First-principles data

the RPA on a reaction (on r²SCAN's orbitals) gives HfMnGe in P-62m a RPA energy released on N2 uptake of 4.38 eV per molecule.